DFT results

| Compound | Space group | Case | Method | Total (electronic + ionic) dielectric constant |
|---|---|---|---|---|
| Lu2TeSeH2 | P-6m2 | 2 + 2 superlattice | r²SCAN | 15.6 |